Calculated properties

crystal  case  theory  remark  result
pristine (111) facet of Au  ordered monolayer of the carboxylic acid C5H10O2 (R-COOH → RCOO* + ½ H2, R = butyl)  r²SCAN+rVV10 on rev-vdW-DF2 geometries  this kind of calculation missed its lab check; without the herringbone reconstruction  surface coverage that minimizes the energy per molecule (out of 3.92, 4.58 and 5.49) 5.49 molecules/nm²
pristine (0001) facet of Co  ordered monolayer of the thiol C4H10S (R-SH → RS* + ½ H2, R = butyl)  optB88-vdW on rev-vdW-DF2 geometries  this kind of calculation missed its lab check  surface coverage that minimizes the energy per molecule (out of 3.81, 4.76 and 5.44) 5.44 molecules/nm²
pristine (111) facet of Cu  ordered monolayer of the phosphonic acid C6H7O3P (R-PO(OH)2 → RPO3H* + ½ H2, R = phenyl)  rev-vdW-DF2  this kind of calculation missed its lab check  surface coverage that minimizes the energy per molecule (out of 3.64, 4.55 and 5.21) 4.55 molecules/nm²
uncoated Cu2O(111) substrate  ordered monolayer of the thiol C11H24S (R-SH → RS* + H*, R = undecyl, H* on a surface anion)  r²SCAN+rVV10 on rev-vdW-DF2 geometries  this kind of calculation missed its lab check; a non-stoichiometric surface may be more stable; at one density or more, the molecules pull a cation off the surface, and may etch it; at one density or more, includes a rearrangement of the surface  surface coverage giving the lowest energy per molecule, out of 3.23 and 4.84 3.23 molecules/nm²
bare (0001)-oriented α-Al2O3 substrate  ordered monolayer of the carboxylic acid C12H24O3 (R-COOH → RCOO* + H*, R = 11-hydroxyundecyl, H* on a surface anion)  r²SCAN+rVV10 on rev-vdW-DF2 geometries  this kind of calculation missed its lab check  surface coverage that minimizes the energy per molecule (out of 2.56, 3.41 and 5.11) 3.41 molecules/nm²
pristine (110) facet of Mo  ordered monolayer of the thiol C10H5F17S (R-SH → RS* + ½ H2, R = 1H,1H,2H,2H-perfluorodecyl)  rev-vdW-DF2  this kind of calculation missed its lab check  surface coverage that minimizes the energy per molecule (out of 2.38, 2.86 and 3.58) 2.38 molecules/nm²
pristine (110) facet of W  ordered monolayer of the sulfonic acid C8H18O3S (R-SO3H → RSO3* + ½ H2, R = octyl)  optB88-vdW on rev-vdW-DF2 geometries  this kind of calculation missed its lab check  surface coverage that minimizes the energy per molecule (out of 3.54, 4.04 and 4.72) 4.72 molecules/nm²
clean monoclinic HfO2(-111)  ordered monolayer of the carboxylic acid C12H24O2 (R-COOH → RCOO* + H*, R = undecyl, H* on a surface anion)  optB88-vdW on rev-vdW-DF2 geometries  this kind of calculation missed its lab check  surface coverage giving the lowest energy per molecule, out of 2.29 and 4.58 2.29 molecules/nm²
clean (101) facet of anatase-phase TiO2  ordered monolayer of the carboxylic acid C13H26O2 (R-COOH → RCOO* + H*, R = dodecyl, H* on a surface anion)  optB88-vdW on rev-vdW-DF2 geometries  this kind of calculation missed its lab check  surface coverage that minimizes the energy per molecule (out of 2.58, 3.45 and 5.17) 3.45 molecules/nm²
pristine (0001) facet of Ru  ordered monolayer of the thiol C7H8S (R-SH → RS* + ½ H2, R = benzyl)  r²SCAN+rVV10 on rev-vdW-DF2 geometries  this kind of calculation missed its lab check  surface coverage that minimizes the energy per molecule (out of 3.17, 3.97 and 4.54) 3.17 molecules/nm²
bare TiN(100)  ordered monolayer of the thiol C18H38S (R-SH → RS* + ½ H2, R = octadecyl)  r²SCAN+rVV10 on rev-vdW-DF2 geometries  this kind of calculation missed its lab check  surface coverage that minimizes the energy per molecule (out of 3.2, 3.74 and 4.48) 4.48 molecules/nm²
OH-terminated α-quartz SiO2(0001) with 9.7 geminal OH groups per nm²  ordered monolayer of the silanetriol C8H20O3Si (O-H* + R-Si(OH)3 → O-Si(OH)2R* + H2O, R = octyl)  optB88-vdW on rev-vdW-DF2 geometries  this kind of calculation missed its lab check; the silanes aren't cross-linked  surface coverage giving the lowest energy per molecule, out of 3.25 and 4.87 4.87 molecules/nm²
clean monoclinic WO3(001)  ordered monolayer of the amine C10H6F17N (R-NH2 → RNH2*, R = 1H,1H,2H,2H-perfluorodecyl)  rev-vdW-DF2  this kind of calculation missed its lab check  surface coverage giving the lowest energy per molecule, out of 1.84 and 3.69 1.84 molecules/nm²
clean monoclinic ZrO2(-111)  ordered monolayer of the phosphonic acid C8H19O3P (R-PO(OH)2 → RPO3H* + H*, R = octyl, H* on a surface anion)  r²SCAN+rVV10 on rev-vdW-DF2 geometries  this kind of calculation missed its lab check; at one density or more, a proton has passed between the heads, so the equation gives their average form; at one density or more, protons moved, so the layer isn't quite the equation's product  surface coverage giving the lowest energy per molecule, out of 2.25 and 4.51 2.25 molecules/nm²